At the r²SCAN level, Co₅FeS₈ (space group F-43m, #216) shows a Co 3d orbital occupancy per atom of 7.6, a centroid of the occupied Co 3d PDOS (E_VBM = 0) of -2.33 eV, a Fe 3d orbital occupancy per atom of 6.4, a centroid of the occupied Fe 3d PDOS (E_VBM = 0) of -3.15 eV, a S 3p orbital occupancy per atom of 4.6 and a centroid of the occupied S 3p PDOS (E_VBM = 0) of -4.39 eV.
At the r²SCAN level, Fe₂Pd₃Pt (space group Cmcm, #63) shows a Fe 3d orbital occupancy per atom of 6.4, an EF-referenced center of mass of the occupied Fe 3d partial DOS of -3.72 eV, a Pd 4d orbital occupancy per atom of 9.3, an EF-referenced center of mass of the occupied Pd 4d partial DOS of -3.01 eV, a Pt 5d orbital occupancy per atom of 9.1 and an EF-referenced center of mass of the occupied Pt 5d partial DOS of -3.54 eV.
According to r²SCAN, Ba₂Au₃Ga₆ (space group P-62m, #189) has a Ba 5p orbital occupancy per atom of 5.9, an EF-referenced center of mass of the occupied Ba 5p partial DOS of -13.45 eV, an Au 5d orbital occupancy per atom of 9.6, an EF-referenced center of mass of the occupied Au 5d partial DOS of -4.98 eV, a Ga 4s orbital occupancy per atom of 1.3 and an EF-referenced center of mass of the occupied Ga 4s partial DOS of -5.90 eV.
At the r²SCAN+rVV10 level, TlSn₂Br₆ (space group C2/m, #12) shows a Br 4p orbital occupancy per atom of 5.3 and an EF-referenced center of mass of the occupied Br 4p partial DOS of -2.68 eV.
According to r²SCAN+rVV10, C₁₃H₇CdNO₅ (space group P-1, #2) has a N 2p orbital occupancy per atom of 3.2, a centroid of the occupied N 2p PDOS (E_VBM = 0) of -6.93 eV, a H 1s orbital occupancy per atom of 0.7, a centroid of the occupied H 1s PDOS (E_VBM = 0) of -6.10 eV, a Cd 4d orbital occupancy per atom of 10 and a centroid of the occupied Cd 4d PDOS (E_VBM = 0) of -6.40 eV.
At the r²SCAN level, La2RhSn8 (space group P4/mmm) shows a Sn 5s orbital occupancy per atom of 1.5, an EF-referenced center of mass of the occupied Sn 5s partial DOS of -7.32 eV, a Sn 5p orbital occupancy per atom of 2.4 and an EF-referenced center of mass of the occupied Sn 5p partial DOS of -3.16 eV.
According to r²SCAN+rVV10, C₁₂H₈CuN₂O₄ (space group Cc, #9) has a N 2p orbital occupancy per atom of 3.6, a centroid of the occupied N 2p PDOS (E_VBM = 0) of -5.31 eV, a H 1s orbital occupancy per atom of 0.7, a centroid of the occupied H 1s PDOS (E_VBM = 0) of -6.39 eV, a Cu 3d orbital occupancy per atom of 9.3 and a centroid of the occupied Cu 3d PDOS (E_VBM = 0) of -2.00 eV.
According to r²SCAN, Pt₂AlSi (space group P2₁/m, #11) has a Pt 5d orbital occupancy per atom of 9.0, an EF-referenced center of mass of the occupied Pt 5d partial DOS of -4.51 eV, an Al 3p orbital occupancy per atom of 2.0, an EF-referenced center of mass of the occupied Al 3p partial DOS of -4.15 eV, a Si 3p orbital occupancy per atom of 2.6 and an EF-referenced center of mass of the occupied Si 3p partial DOS of -4.89 eV.
At the r²SCAN level, Zr3CoAl3Sn2 (space group P-62m) shows a Sn 5s orbital occupancy per atom of 1.2, an EF-referenced center of mass of the occupied Sn 5s partial DOS of -8.49 eV, a Sn 5p orbital occupancy per atom of 3.0 and an EF-referenced center of mass of the occupied Sn 5p partial DOS of -3.33 eV.
At the r²SCAN level, Zr4SnSiC2 (space group P-6m2) shows a Zr 4d orbital occupancy per atom of 3.0, a Sn 5s orbital occupancy per atom of 1.4, an EF-referenced center of mass of the occupied Sn 5s partial DOS of -7.60 eV, a Sn 5p orbital occupancy per atom of 2.8, an EF-referenced center of mass of the occupied Sn 5p partial DOS of -2.97 eV and a Si 3p orbital occupancy per atom of 2.8.
According to r²SCAN+rVV10, C₁₄H₁₂MnNO₃ (space group P-1, #2) has a N 2p orbital occupancy per atom of 3.0, a centroid of the occupied N 2p PDOS (E_VBM = 0) of -4.44 eV, a H 1s orbital occupancy per atom of 0.7, a centroid of the occupied H 1s PDOS (E_VBM = 0) of -5.66 eV, a Mn 3d orbital occupancy per atom of 5.9 and a centroid of the occupied Mn 3d PDOS (E_VBM = 0) of -1.55 eV.
At the r²SCAN level, La₃CuGe₃ (space group Imm2, #44) shows a La 5d orbital occupancy per atom of 2.1, an EF-referenced center of mass of the occupied La 5d partial DOS of -1.89 eV, a La 4f orbital occupancy per atom of 0.1, an EF-referenced center of mass of the occupied La 4f partial DOS of -1.52 eV, a Cu 3d orbital occupancy per atom of 9.7 and an EF-referenced center of mass of the occupied Cu 3d partial DOS of -3.31 eV.
At the r²SCAN level, NH₄BPO₄F (space group P2₁3, #198) shows a P 3p orbital occupancy per atom of 1.1, a centroid of the occupied P 3p PDOS (E_VBM = 0) of -4.99 eV, an O 2p orbital occupancy per atom of 5.0, a centroid of the occupied O 2p PDOS (E_VBM = 0) of -2.54 eV, a F 2p orbital occupancy per atom of 5.6 and a centroid of the occupied F 2p PDOS (E_VBM = 0) of -3.28 eV.
At the r²SCAN level, Ba₂YBiO₆ (space group R-3, #148) shows a Bi 6p orbital occupancy per atom of 1.1, a centroid of the occupied Bi 6p PDOS (E_VBM = 0) of -3.49 eV, an O 2p orbital occupancy per atom of 5.1 and a centroid of the occupied O 2p PDOS (E_VBM = 0) of -1.33 eV.
At the r²SCAN level, Y8IrIn2 (space group C2/m) shows an In 5p orbital occupancy per atom of 2.6 and an EF-referenced center of mass of the occupied In 5p partial DOS of -1.74 eV.
According to r²SCAN, La₂Pt₄Ge₃P (space group Pm, #6) has a Ge 4s orbital occupancy per atom of 1.4, an EF-referenced center of mass of the occupied Ge 4s partial DOS of -9.10 eV, a Ge 4p orbital occupancy per atom of 2.7, an EF-referenced center of mass of the occupied Ge 4p partial DOS of -3.78 eV, a P 3p orbital occupancy per atom of 3.6 and an EF-referenced center of mass of the occupied P 3p partial DOS of -4.78 eV.
According to r²SCAN, NaAlSi₃O₈ (space group Pc, #7) has an Al 3p orbital occupancy per atom of 0.7, a centroid of the occupied Al 3p PDOS (E_VBM = 0) of -3.19 eV, a Si 3p orbital occupancy per atom of 0.9, a centroid of the occupied Si 3p PDOS (E_VBM = 0) of -4.32 eV, an O 2p orbital occupancy per atom of 5.2 and a centroid of the occupied O 2p PDOS (E_VBM = 0) of -2.46 eV.
According to r²SCAN+U, FrCe₂Br₈ (space group P-1, #2) has a Ce 5d orbital occupancy per atom of 1.9, a Ce 4f orbital occupancy per atom of 1.0, a centroid of the occupied Ce 4f PDOS (E_VBM = 0) of -0.62 eV, a Br 4p orbital occupancy per atom of 5.3 and a centroid of the occupied Br 4p PDOS (E_VBM = 0) of -1.74 eV.
At the r²SCAN level, Sc₂Ni₂Rh₄P (space group I4/mmm, #139) shows a Sc 3d orbital occupancy per atom of 1.7, an EF-referenced center of mass of the occupied Sc 3d partial DOS of -2.46 eV, a Ni 3d orbital occupancy per atom of 8.9, an EF-referenced center of mass of the occupied Ni 3d partial DOS of -1.78 eV, a Rh 4d orbital occupancy per atom of 8.4 and an EF-referenced center of mass of the occupied Rh 4d partial DOS of -2.70 eV.
At the r²SCAN level, K₄P₂O₇ (space group P6₃/mmc, #194) shows a K 3p orbital occupancy per atom of 6.0, a centroid of the occupied K 3p PDOS (E_VBM = 0) of -11.84 eV, a P 3p orbital occupancy per atom of 1.1, a centroid of the occupied P 3p PDOS (E_VBM = 0) of -4.78 eV, an O 2p orbital occupancy per atom of 5.1 and a centroid of the occupied O 2p PDOS (E_VBM = 0) of -2.37 eV.
According to r²SCAN, CaAl₂SiO₆ (space group P1, #1) has an Al 3p orbital occupancy per atom of 0.7, a centroid of the occupied Al 3p PDOS (E_VBM = 0) of -3.80 eV, a Si 3p orbital occupancy per atom of 0.9, a centroid of the occupied Si 3p PDOS (E_VBM = 0) of -4.63 eV, an O 2p orbital occupancy per atom of 5.2 and a centroid of the occupied O 2p PDOS (E_VBM = 0) of -2.66 eV.
At the r²SCAN level, skutterudite NdRu₄Sb₁₂ shows a Sb 5p orbital occupancy per atom of 3.2 and an EF-referenced center of mass of the occupied Sb 5p partial DOS of -2.81 eV.
At the r²SCAN+rVV10 level, CsSbSe₂ (space group P2₁/c, #14) shows a Cs 5p orbital occupancy per atom of 6.0, a centroid of the occupied Cs 5p PDOS (E_VBM = 0) of -8.20 eV, a Sb 5s orbital occupancy per atom of 1.8, a centroid of the occupied Sb 5s PDOS (E_VBM = 0) of -8.43 eV, a Sb 5p orbital occupancy per atom of 2.6 and a Se 4p orbital occupancy per atom of 4.7.
At the r²SCAN+rVV10 level, C₁₄H₁₈N₄ (space group Pc, #7) shows a C 2p orbital occupancy per atom of 2.8, a centroid of the occupied C 2p PDOS (E_VBM = 0) of -5.77 eV, a H 1s orbital occupancy per atom of 0.7, a centroid of the occupied H 1s PDOS (E_VBM = 0) of -6.26 eV, a N 2p orbital occupancy per atom of 3.2 and a centroid of the occupied N 2p PDOS (E_VBM = 0) of -5.00 eV.
At the r²SCAN level, Ba₃Ta₆Si₄O₂₆ (space group P-62m, #189) shows a Ba 5p orbital occupancy per atom of 5.9, a centroid of the occupied Ba 5p PDOS (E_VBM = 0) of -10.37 eV, a Ta 5d orbital occupancy per atom of 2.3, a centroid of the occupied Ta 5d PDOS (E_VBM = 0) of -3.64 eV, a Si 3p orbital occupancy per atom of 0.9 and a centroid of the occupied Si 3p PDOS (E_VBM = 0) of -4.46 eV.
According to r²SCAN, VNi₄Ru (space group Cmcm, #63) has a V 3d orbital occupancy per atom of 3.9, an EF-referenced center of mass of the occupied V 3d partial DOS of -2.39 eV, a Ni 3d orbital occupancy per atom of 8.8, an EF-referenced center of mass of the occupied Ni 3d partial DOS of -2.09 eV, a Ru 4d orbital occupancy per atom of 7.4 and an EF-referenced center of mass of the occupied Ru 4d partial DOS of -3.24 eV.
At the r²SCAN+U level, Mg₃Mn₅O₄(BO₃)₄ (space group P1, #1) shows a Mn 3d orbital occupancy per atom of 5.0, a centroid of the occupied Mn 3d PDOS (E_VBM = 0) of -3.96 eV, a B 2p orbital occupancy per atom of 1.0, a centroid of the occupied B 2p PDOS (E_VBM = 0) of -6.17 eV, an O 2p orbital occupancy per atom of 5.1 and a centroid of the occupied O 2p PDOS (E_VBM = 0) of -4.48 eV.
At the r²SCAN level, La₂Y₂Rh₃ (space group I2₁3, #199) shows a Rh 4d orbital occupancy per atom of 8.4 and an EF-referenced center of mass of the occupied Rh 4d partial DOS of -2.43 eV.
At the r²SCAN level, Mn₂PdZn₉ (space group C2/m, #12) shows a Mn 3d orbital occupancy per atom of 5.8, an EF-referenced center of mass of the occupied Mn 3d partial DOS of -3.02 eV, a Pd 4d orbital occupancy per atom of 9.6, an EF-referenced center of mass of the occupied Pd 4d partial DOS of -3.52 eV, a Zn 3d orbital occupancy per atom of 10 and an EF-referenced center of mass of the occupied Zn 3d partial DOS of -7.78 eV.
According to r²SCAN, Y₃Ni₃Al (space group Cmcm, #63) has an Y 4d orbital occupancy per atom of 2.1, an EF-referenced center of mass of the occupied Y 4d partial DOS of -2.05 eV, a Ni 3d orbital occupancy per atom of 8.9, an EF-referenced center of mass of the occupied Ni 3d partial DOS of -1.99 eV, an Al 3p orbital occupancy per atom of 2.5 and an EF-referenced center of mass of the occupied Al 3p partial DOS of -2.57 eV.
According to r²SCAN+rVV10, C₈H₆Mn₂O₆S₃ (space group P2₁/m, #11) has an O 2p orbital occupancy per atom of 4.4, a centroid of the occupied O 2p PDOS (E_VBM = 0) of -5.90 eV, a S 3p orbital occupancy per atom of 4.0 and a centroid of the occupied S 3p PDOS (E_VBM = 0) of -3.35 eV.
At the r²SCAN level, Mg2GaSi (space group Amm2) shows a Ga 4s orbital occupancy per atom of 1.4, an EF-referenced center of mass of the occupied Ga 4s partial DOS of -6.96 eV, a Ga 4p orbital occupancy per atom of 3.1, an EF-referenced center of mass of the occupied Ga 4p partial DOS of -3.43 eV, a Si 3p orbital occupancy per atom of 3.7 and an EF-referenced center of mass of the occupied Si 3p partial DOS of -3.30 eV.